ZrMoWO8 (Cm) (+0.75% uniaxial strain along [010]) was studied in DFT-PBEsol, where its maximum first-shell bond length around oxygen equals 1.821 Å and its strain averaged over the two transverse directions equals -0.482 %.

Within HSE06+D3, C4O2S4 (P21/c) (at 1 GPa) is found to have a maximum first-shell bond length around oxygen of 1.210 Å and a volume change of -9.428 %.

Within DFT-r2SCAN, brookite TiO2 (Pbca, #61) is found to have a maximum first-shell bond length around oxygen of 2.054 Å.

Within r²SCAN+D3(BJ), strontium bismuth oxide (SrBi2O4) (C2/m, #12) (at a pressure of 2 GPa) is found to have a maximum first-shell bond length around oxygen of 2.274 Å and a volume change of -5.498 %.

Within DFT-HSE06, KSeO4 (P-1, #2) (+0.75% [100] uniaxial strain) is found to have a maximum first-shell bond length around oxygen of 1.615 Å and a strain averaged over the two transverse directions of -0.241 %.

Within r²SCAN+rVV10, FeC4O4 (Ibam, #72) (+1% [100] uniaxial strain) is found to have a maximum first-shell bond length around oxygen of 1.152 Å and a strain averaged over the two transverse directions of -0.149 %.

montroydite (HgO) (Pnma) (-0.8% uniaxial strain along [010]) was studied in r²SCAN+D3(BJ), where its maximum first-shell bond length around oxygen equals 2.065 Å and its strain averaged over the two transverse directions equals 0.169 %.

Within HSE06+D3, CO (Pnma, #62) (at a pressure of 0.5 GPa) is found to have a maximum first-shell bond length around oxygen of 1.131 Å and a volume change of -10.18 %.